formula & space group & system & method & remark & result & experiment \\
\hline
hexagonal YbPt₂B & P6₂22 & - & r2SCAN & doubtful & electronic density of states near the Fermi level (within about 0.4 eV) 3.777 states/eV per atom & - \\
monoclinic Mo₂ReS₅Te & Cm & nanosheet, 1 layer & vdW-DF-C09 & - & electronic density of states near the Fermi level (within about 0.2 eV) 0.441 states/eV per atom & - \\
tetragonal indium bismuthide (InBi) & P4/nmm & Te_In center, 1 in 16 & r2SCAN+rVV10 & doubtful & substitutional energy 0.68 eV & - \\
CoPd2 & Immm & - & r2SCAN & - & bulk modulus B 174 GPa & - \\
HfGeTe & - & film, in (100) orientation,, about 10 Å thick, with Sn for the outermost Ge & HSE06 & doubtful & E_vac − E_F 4.30 eV & - \\
rhombohedral Zr₂S₃ & R-3 & Hf_Zr center (site 2 of 3), 1 in 16 & PBEsol & - & substitutional energy 0.20 eV & - \\
tetragonal BaNi₂Ga₂ & I4/mmm & - & PET-OMat-S (machine-learned potential) & - & G_VRH 18.71 GPa; Hill Young's modulus E_H 49.45 GPa; elastic stiffness c11 91.37 GPa; elastic stiffness c12 30.41 GPa; elastic stiffness c13 33.11 GPa; elastic stiffness c33 52.73 GPa & - \\
trigonal Cd₈SSe₃Te₄ & P3m1 & As_Se center (site 2 of 3), 1 in 9 & LDA & doubtful: it includes the strain energy of another functional's geometry & substitutional energy 1.65 eV & - \\
tetragonal Ba₂Bi & I4/mmm & (100) face, 10.4 Å film & r2SCAN & - & E_vac − E_F 2.08 eV & - \\
MgCdZn6O8 & P3m1 & neutral Zn vacancy (site 1 of 2), 32-atom cell, from the pure elements & r2SCAN & - & energy of formation 6.06 eV & - \\
monoclinic TiTa₂C₂ & C2/c & - & PBEsol & - & ΔE_f -0.72 eV/atom & - \\
triclinic BaNi₃Ga₂ & P-1 & - & PBEsol & - & elastic Debye temperature θ_D 253.0 K & - \\
tetragonal Fe₃Pt₂Pd & P4/mmm & - & HISS & - & electronic density of states near the Fermi level (within about 0.2 eV) 0.324 states/eV per atom; spin polarization near the Fermi level -38.40 %; maximum spin magnetic moment on a single atom 3.447 μB & - \\
monoclinic SnSe₃ & P2₁/m & (100) face, 11.2 Å film & rev-vdW-DF2 & - & VBM depth below vacuum 4.86 eV & - \\
hexagonal Pt₅Al & P-62m & - & MEAM (force field) & without LO-TO splitting & highest optical phonon frequency at Γ 309 1/cm & - \\
hexagonal LiBaP & P6₃/mmc & (11-20) face, 6.7 Å film & WC & - & electron affinity (EA) 2.78 eV & - \\
tetragonal HfTa₂V₃C₆ & P4mm & - & r2SCAN & - & a-axis length 3.095 Å; lattice parameter c 12.99 Å & - \\
monoclinic InAlTe₃ & Cc & Cd_Al center, 1 in 6 & r2SCAN & - & a-axis length 7.543 Å; b 13.18 Å; lattice parameter c 7.379 Å; doped-site bond distance d_avg, averaged over the 4 nearest neighbours 2.824 Å; volumetric strain based on volume per atom 0.306 % & - \\
La4GeP2 & Cmcm & (010) surface, 13.7 Å film & LDA & doubtful: it includes the strain energy of another functional's geometry & γ_surf 1.28 J/m² & - \\
Hf4NiGe4 & C2/m & (110) surface, 3.5 Å film & HSE06 & - & calculated energy band gap 0.00 eV & - \\
tetragonal CaCuAs & I4₁md & (110) face, 7.2 Å film & HSEsol+SOC & - & calculated direct band gap 0.940 eV & - \\
rhombohedral Mg₂WMoO₆ & R3 & Ca_Mg center (site 1 of 2), 1 in 8 & PBEsol+DMFT & - & max. long-lived d moment (PM state) 2.474 μB; largest instantaneous d-shell moment m_inst 2.737 μB & - \\
rhombohedral V₃N₂ & R-3c & Nᵢ[0] center, 40-atom cell, V-rich & BEEF-vdW & doubtful: it includes the strain energy of another functional's geometry & energy of formation 2.23 eV & - \\
cubic PtZn₃ & Pm-3m & Zn_Pt[0] center, 32-atom cell, Pt-rich & HSE06 & doubtful: it includes the strain energy of another functional's geometry & energy of formation 2.52 eV & - \\
tetragonal magnesium orthosilicate (Mg₂SiO₄) & I4₁/amd & As_Mg center, 1 in 8 & r2SCAN & - & substitutional energy 7.85 eV & - \\
CdZn7Te8 & P3m1 & Ga substituting for Zn (site 5 of 7), 1 in 21 & r2SCAN+D3(BJ) & doubtful & total magnetic moment per cell 0.249 μB; maximum spin magnetic moment on a single atom 0.062 μB & - \\
CaMgTe2Mo2O12 & P-4 & - & r2SCAN+rVV10 & - & density 4.813 g/cc; mean nearest-neighbour (NN) spacing 1.856 Å; a-axis length 5.228 Å; lattice parameter c 8.882 Å; average distance between Mg and its 6 nearest neighbours 2.262 Å; average distance between Ca and its 6 nearest neighbours 2.386 Å & - \\
scheelite-type yttrium orthovanadate & I4₁/a & Sn_Y center, 1 in 4 & r2SCAN+D3(BJ)-ATM & - & calculated maximum gap around the Fermi energy 2.363 eV; calculated gap between the highest occupied and lowest unoccupied levels 0.000 eV & undoped YVO4 (I41/amd): band gap 3.8 eV \\
hexagonal BaGeAs & P-6m2 & - & r2SCAN-L & - & electronic density of states near the Fermi level (within about 0.2 eV) 0.428 states/eV per atom; avg. Fermi velocity v_F 6.684 10⁵ m/s & - \\
hexagonal NiSn₃ & P6₃/m & (0001) face, 5.9 Å film & HSE06 & - & E_vac − E_F 4.46 eV & - \\
cubic ordered Hf₀.₇₅Ti₀.₂₅O₂ & P-43m & Oᵢ[0] center, 24-atom cell & PBEsol+U & - & calculated maximum gap around the Fermi energy 3.549 eV; calculated gap between the highest occupied and lowest unoccupied levels 3.549 eV & - \\
CaGe2O5 & P-1 & C substituting for O (site 4 of 5), 10% C & TASK & - & calculated maximum gap around the Fermi energy 2.606 eV; calculated gap between the highest occupied and lowest unoccupied levels 2.606 eV & - \\